m-hafnium oxide, complex formed by oxygen-site fluorine and hafnium-site zirconium, charge 0, spin 1/2, on the O site with 3 Hf at a mean 2.08 Å, about C1 symmetry, nucleus: Hf with 7 O at 2.05 to 2.25 Å, 3.36 Å from the atom with the most spin
functional: DD-PBE0 on HSE06 geometries
net unpaired spin inside the atomic Voronoi polyhedron: 0.022 electrons

HZO (#7), complex formed by zirconium-site yttrium and zirconium-site yttrium, polar orthorhombic phase, Hf and Zr in alternate (001) planes, charge -1, spin 1/2, about C1 symmetry, nucleus: Hf with 7 O at 2.09 to 2.25 Å, 2.1 Å from the atom with the most spin
functional: DFT-HSE06
remark: this charge is never the stable one
net unpaired spin inside the atomic Voronoi polyhedron: -0.011 electrons
s contribution to the site's PAW-sphere spin magnetisation: -0.001 electrons
net p-electron spin within the atom's projector augmented-wave sphere: -0.001 electrons
d-orbital spin population in the atom's PAW sphere: -0.012 electrons

beta-Si3N4 (P63/m), Tc on Si's site, charge -2, spin 1/2, about C1 symmetry, nucleus: Si with 4 N at 1.65 to 1.76 Å, 3.03 Å from the atom with the most spin
functional: PBEsol on HSE06 geometries
net unpaired spin inside the atomic Voronoi polyhedron: 0.017 electrons

monoclinic zirconia, complex formed by zirconium-site tantalum and zirconium-site yttrium, charge -1, spin 1/2, about C1 symmetry, nucleus: Zr with 7 O at 2.05 to 2.28 Å, 3.43 Å from the atom with the most spin
functional: DD-PBE0 on HSE06 geometries
net unpaired spin inside the atomic Voronoi polyhedron: 0.013 electrons

zinc-blende GaAs (F-43m), W on Ga's site, charge +1, spin 1, about Td symmetry, nucleus: Ga with 4 As at 2.45 to 2.46 Å, 8.01 Å from the atom with the most spin, mean of 12 alike
functional: PBEsol on HSE06 geometries
net unpaired spin inside the atomic Voronoi polyhedron: 0.002 electrons

germanium, complex formed by substitutional sulfur and a single vacancy, at the measured lattice, charge -1, spin 1/2, about Cs symmetry, nucleus: Ge with 3 Ge at 2.48 to 2.53 Å, with the most spin, mean of 2 alike
functional: DD-PBE0 on HSE06 geometries
remark: probably depends on the cell's size; sensitive to the k-mesh
net unpaired spin inside the atomic Voronoi polyhedron: 0.137 electrons

4H-silicon carbide (#186), complex formed by silicon-site scandium and silicon-site scandium, 4H polytype, charge -1, spin 1/2, on the quasi-cubic site of Si and the quasi-cubic site of Si, about C1 symmetry, nucleus: Sc with 4 C at 2.09 to 2.14 Å, part of the defect, 2.09 Å from the atom with the most spin
functional: DD-PBE0 on HSE06 geometries
net unpaired spin inside the atomic Voronoi polyhedron: 0.083 electrons

disilicon dinitride oxide (#36), silicon-site chromium, charge -2, spin 2, about C1 symmetry, nucleus: Cr with 1 O at 1.90 Å and 3 N at 1.97 to 2.10 Å, part of the defect and with the most spin
functional: DD-PBE0 on HSE06 geometries
net unpaired spin inside the atomic Voronoi polyhedron: 3.633 electrons